Calculated properties

We ran SevenNet-l3i5 (machine-learned potential) on Cu4Ca4SbAs3 [I4mm] and found that its shear modulus (Hill average) is 22.49 GPa, its Young's modulus (Hill average) is 58.63 GPa, its highest zone-centre vibration of the computed cell is 195.2 cm⁻¹, its energy of mixing from CaCuAs and CaCuSb in the P4/nmm structure is 20.29 meV/atom, its Poisson's ratio (Hill average) is 0.303 and its longitudinal speed of sound in a polycrystal is 3.944 km/s. When KNaSn2Cl6 [R3] is calculated with PET-MAD-S 1.6 (machine-learned potential), the shear modulus (Hill average) is 3.54 GPa, the Young's modulus (Hill average) is 9.22 GPa, the elastic constant C11 is 14.06 GPa, the elastic constant C12 is 8.42 GPa, the elastic constant C13 is 3.81 GPa and the elastic constant C33 is 11.65 GPa. We ran rVV10 on PCl3 [P6_3] and found that its shear modulus (Hill average) is 4.18 GPa, its Young's modulus (Hill average) is 10.93 GPa, its elastic constant C11 is 15.10 GPa, its elastic constant C12 is 5.50 GPa and its elastic constant C13 is 8.29 GPa. When WCaO4 [I4_1/amd] is calculated with DFT-r2SCAN, the shear modulus (Hill average) is 29.55 GPa, the Young's modulus (Hill average) is 79.06 GPa, the energy relative to the I41/a structure is 57.23 meV/atom, the Poisson's ratio (Hill average) is 0.338 and the longitudinal speed of sound in a polycrystal is 4.792 km/s. As measured, WCaO4 (I41/a) has a Young's modulus of 96 GPa. As measured, WCaO4 (tetragonal, I41/a) has a shear modulus of 37.18 GPa (295 K, Hill average of measured adiabatic single-crystal elastic constants), a Poisson's ratio of 0.299 (293 K, Hill average of measured adiabatic single-crystal elastic constants) and a longitudinal speed of sound of 4.697 km/s (293 K, Hill average of measured adiabatic single-crystal elastic constants).